Computed values

InGaZnO4 in the amorphous state, O atom (bonded to 3 In; 3.45 Å from the defect) at an O vacancy (charge 0; the missing O was bonded to 3 In and 1 Zn; nearest metals Zn at 1.6 Å, In at 1.6 Å, In at 2.3 Å, In at 2.5 Å and Ga at 3.6 Å)
functional: HSE06 on r²SCAN geometries
remark: such values missed their lab check; a learned potential made the glass
nuclear quadrupole coupling constant C_Q of ¹⁷O: 5.29 MHz

amorphous In-Ga-Zn oxide (In:Ga:Zn = 1:2:1), O atom (bonded to 2 Ga and 1 Zn; 2.54 Å from the defect) at an O vacancy holding one H (charge +1; as H on metal; the missing O was bonded to 3 Ga; nearest metals Ga at 1.9 Å, Ga at 2.3 Å, Ga at 2.3 Å, Zn at 2.5 Å and Ga at 3.4 Å)
functional: HSE06 on r²SCAN geometries
remark: such values missed their lab check; a learned potential made the glass
nuclear quadrupole coupling constant C_Q of ¹⁷O: 5.35 MHz

non-crystalline In–Ga–Zn oxide with [In]:[Ga]:[Zn] = 4:2:3, O atom (bonded to 1 Ga and 1 Zn; to 1 Ga and 2 Zn without the defect; 3.37 Å from the defect) at an O vacancy (charge 0; the missing O was bonded to 2 In and 2 Zn; nearest metals In at 2.1 Å, Zn at 2.1 Å, Zn at 2.6 Å, In at 3.2 Å and In at 3.5 Å)
functional: HSE06 on r²SCAN geometries
remark: such values missed their lab check; a learned potential made the glass; it may ionize in a larger cell; includes a lasting rearrangement of the glass
nuclear quadrupole coupling constant C_Q of ¹⁷O: -4.30 MHz

non-crystalline In–Ga–Zn oxide with [In]:[Ga]:[Zn] = 2:1:1, O atom (bonded to 3 In; 3.89 Å from the defect) at interstitial H (charge +1; as a hydroxyl; nearest metals Ga at 2.4 Å, In at 2.7 Å, In at 2.8 Å, Ga at 2.9 Å and Zn at 3.0 Å)
functional: r²SCAN
remark: such values missed their lab check; a learned potential made the glass
nuclear quadrupole coupling constant C_Q of ¹⁷O: 4.79 MHz
quadrupolar asymmetry: 0.45

amorphous In-Ga-O with In:Ga = 3:1, O atom (bonded to 3 In and 1 Ga at 1.82 to 2.28 Å), defect-free, melt-quenched sample 2
functional: HSE06 on r²SCAN geometries
remark: such values missed their lab check; a learned potential made the glass
nuclear quadrupole coupling constant C_Q of ¹⁷O: 2.92 MHz

non-crystalline In–Ga–Zn oxide with [In]:[Ga]:[Zn] = 1:4:1, O atom (bonded to 1 In and 2 Ga; 3.70 Å from the defect) at an O vacancy (charge +2; the missing O was bonded to 2 In and 1 Ga; nearest metals Ga at 2.2 Å, In at 2.5 Å, In at 2.6 Å, Ga at 3.1 Å and In at 3.4 Å)
functional: LAK on r²SCAN geometries
remark: such values missed their lab check; a learned potential made the glass
nuclear quadrupole coupling constant C_Q of ¹⁷O: 6.08 MHz

non-crystalline In–Ga–Zn oxide with [In]:[Ga]:[Zn] = 5:1:6, O atom (bonded to 2 In and 1 Zn; 3.36 Å from the defect) at interstitial H (charge -1; as a hydroxyl; nearest metals Zn at 2.3 Å, Zn at 2.4 Å, Zn at 2.8 Å, Zn at 2.8 Å and In at 2.8 Å)
functional: HSE06 on r²SCAN geometries
remark: such values missed their lab check; a learned potential made the glass; it may ionize in a larger cell; metals trap two of the electrons, and in HSE06 such forms are almost never as stable as charge +1; includes a lasting rearrangement of the glass
nuclear quadrupole coupling constant C_Q of ¹⁷O: -5.46 MHz

non-crystalline In–Ga–Zn oxide with [In]:[Ga]:[Zn] = 3:2:1, O atom (bonded to 3 In at 2.05 to 2.20 Å), defect-free, melt-quenched sample 1
functional: r²SCAN
remark: such values missed their lab check; a learned potential made the glass
nuclear quadrupole coupling constant C_Q of ¹⁷O: 3.94 MHz
quadrupolar asymmetry: 0.75

amorphous In-Ga-Zn oxide (In:Ga:Zn = 3:1:1), O atom (bonded to 4 In; 3.09 Å from the defect) at interstitial H (charge +1; as a hydroxyl; nearest metals In at 2.6 Å, In at 2.7 Å, In at 2.8 Å, Ga at 2.8 Å and In at 3.0 Å)
functional: HSE06 on r²SCAN geometries
remark: such values missed their lab check; a learned potential made the glass; the sign means little, as η is near 1
nuclear quadrupole coupling constant C_Q of ¹⁷O: 1.00 MHz

non-crystalline In–Ga–Zn oxide with [In]:[Ga]:[Zn] = 3:1:2, O atom (bonded to 2 In and 1 Zn; to 3 In and 1 Zn without the defect; 3.35 Å from the defect) at interstitial H (charge -1; as a hydroxyl; nearest metals Zn at 2.3 Å, Zn at 2.5 Å, In at 2.6 Å, In at 2.6 Å and In at 2.9 Å)
functional: LAK on r²SCAN geometries
remark: such values missed their lab check; a learned potential made the glass; it may ionize in a larger cell; metals trap two of the electrons, and in HSE06 such forms are almost never as stable as charge +1
nuclear quadrupole coupling constant C_Q of ¹⁷O: 3.77 MHz

amorphous In2O3, O atom (bonded to 4 In; 2.35 Å from the defect) at an O vacancy (charge +2; the missing O was bonded to 3 In; nearest metals In at 2.2 Å, In at 2.6 Å, In at 2.7 Å, In at 3.4 Å and In at 3.7 Å)
functional: r²SCAN
remark: such values missed their lab check; a learned potential made the glass; includes a lasting rearrangement of the glass
nuclear quadrupole coupling constant C_Q of ¹⁷O: 3.96 MHz
quadrupolar asymmetry: 0.35